{"compound": "an isolated pair of neutral B and Ba atoms", "system": "lowest electronic state found, relative to the separate atoms", "method": "scalar-relativistic PBE0", "remark": "not checked against measurements", "interaction energy (0.15 Å apart) [eV]": 9148.6, "interaction energy (0.2 Å apart) [eV]": 5304.7, "interaction energy (0.25 Å apart) [eV]": 3292.0, "interaction energy (0.3 Å apart) [eV]": 2170.4, "interaction energy (0.35 Å apart) [eV]": 1512.6, "interaction energy (0.4 Å apart) [eV]": 1098.8}
{"compound": "single gas-phase pair of neutral P and Cs atoms", "system": "pair energy minus the sum of the isolated-atom energies, lowest state found", "method": "scalar-relativistic r2SCAN", "remark": "not checked against measurements", "interaction energy (1.2 Å apart) [eV]": 77.21, "interaction energy (1.3 Å apart) [eV]": 52.53, "interaction energy (1.4 Å apart) [eV]": 35.22, "interaction energy (1.5 Å apart) [eV]": 23.31, "interaction energy (1.6 Å apart) [eV]": 15.24, "interaction energy (1.8 Å apart) [eV]": 6.246}
{"compound": "single gas-phase pair of neutral He and Xe atoms", "system": "pair energy minus the sum of the isolated-atom energies, lowest state found", "method": "scalar-relativistic PBE0", "remark": "the same calculation in r2SCAN missed its lab check on noble gases' repulsion below 80 eV", "interaction energy (0.35 Å apart) [eV]": 659.6, "interaction energy (0.4 Å apart) [eV]": 479.3, "interaction energy (0.45 Å apart) [eV]": 360.4, "interaction energy (0.5 Å apart) [eV]": 277.8, "interaction energy (0.6 Å apart) [eV]": 170.9, "interaction energy (0.7 Å apart) [eV]": 107.8}
{"compound": "single gas-phase pair of neutral Si and Cl atoms", "system": "pair energy minus the sum of the isolated-atom energies, lowest state found", "method": "scalar-relativistic LDA", "remark": "not checked against measurements", "interaction energy (0.125 Å apart) [eV]": 11881.3, "interaction energy (0.15 Å apart) [eV]": 8678.9, "interaction energy (0.2 Å apart) [eV]": 5019.2, "interaction energy (0.25 Å apart) [eV]": 3151.7, "interaction energy (0.3 Å apart) [eV]": 2128.7, "interaction energy (0.35 Å apart) [eV]": 1535.1}
{"compound": "single gas-phase pair of neutral Ti and Pb atoms", "system": "pair energy minus the sum of the isolated-atom energies, lowest state found", "method": "scalar-relativistic MP2", "remark": "not checked against measurements", "interaction energy (0.45 Å apart) [eV]": 3282.1, "interaction energy (0.5 Å apart) [eV]": 2393.3, "interaction energy (0.6 Å apart) [eV]": 1339.1, "interaction energy (0.7 Å apart) [eV]": 770.8, "interaction energy (0.8 Å apart) [eV]": 464.3, "interaction energy (0.9 Å apart) [eV]": 292.2}
{"compound": "single gas-phase pair of neutral He and Ta atoms", "system": "pair energy minus the sum of the isolated-atom energies, lowest state found", "method": "scalar-relativistic ωB97M-V", "remark": "not checked against measurements; lacks spin-orbit coupling, which matters here", "interaction energy (3.25 Å apart) [eV]": 0.031}
{"compound": "single gas-phase pair of neutral La and Au atoms", "system": "pair energy minus the sum of the isolated-atom energies, lowest state found", "method": "scalar-relativistic MP2", "remark": "not checked against measurements", "interaction energy (0.45 Å apart) [eV]": 6499.3, "interaction energy (0.5 Å apart) [eV]": 4703.9, "interaction energy (0.6 Å apart) [eV]": 2605.4, "interaction energy (0.7 Å apart) [eV]": 1496.3, "interaction energy (0.8 Å apart) [eV]": 904.3, "interaction energy (0.9 Å apart) [eV]": 558.3}
{"compound": "single gas-phase pair of neutral Al and Mo atoms", "system": "pair energy minus the sum of the isolated-atom energies, lowest state found", "method": "scalar-relativistic ωB97M-V", "remark": "not checked against measurements", "interaction energy (0.5 Å apart) [eV]": 1071.5, "interaction energy (0.6 Å apart) [eV]": 599.6, "interaction energy (0.7 Å apart) [eV]": 365.6, "interaction energy (0.8 Å apart) [eV]": 236.2, "interaction energy (0.9 Å apart) [eV]": 156.1, "interaction energy (1 Å apart) [eV]": 102.4}
{"compound": "single gas-phase pair of neutral Be and Mn atoms", "system": "pair energy minus the sum of the isolated-atom energies, lowest state found", "method": "scalar-relativistic r2SCAN", "remark": "not checked against measurements", "interaction energy (0.35 Å apart) [eV]": 616.7, "interaction energy (0.4 Å apart) [eV]": 438.0, "interaction energy (0.45 Å apart) [eV]": 321.9, "interaction energy (0.5 Å apart) [eV]": 242.2, "interaction energy (0.6 Å apart) [eV]": 140.6, "interaction energy (0.7 Å apart) [eV]": 81.49}
{"compound": "an isolated pair of neutral Br and Sb atoms", "system": "lowest electronic state found, relative to the separate atoms", "method": "scalar-relativistic LDA", "remark": "not checked against measurements", "interaction energy (2.2 Å apart) [eV]": -2.989, "interaction energy (2.4 Å apart) [eV]": -3.603}
{"compound": "single gas-phase pair of neutral Ga and Tl atoms", "system": "pair energy minus the sum of the isolated-atom energies, lowest state found", "method": "scalar-relativistic LDA", "remark": "not checked against measurements; lacks spin-orbit coupling, which matters here", "interaction energy (1.1 Å apart) [eV]": 130.4, "interaction energy (1.2 Å apart) [eV]": 81.84, "interaction energy (1.3 Å apart) [eV]": 51.66, "interaction energy (1.4 Å apart) [eV]": 32.61, "interaction energy (1.5 Å apart) [eV]": 20.43, "interaction energy (1.6 Å apart) [eV]": 12.54}
{"compound": "single gas-phase pair of neutral Be and Te atoms", "system": "pair energy minus the sum of the isolated-atom energies, lowest state found", "method": "scalar-relativistic MP2", "remark": "not checked against measurements", "interaction energy (0.125 Å apart) [eV]": 9498.8, "interaction energy (0.15 Å apart) [eV]": 6937.7, "interaction energy (0.2 Å apart) [eV]": 4101.0, "interaction energy (0.25 Å apart) [eV]": 2590.4, "interaction energy (0.3 Å apart) [eV]": 1710.1, "interaction energy (0.35 Å apart) [eV]": 1180.7}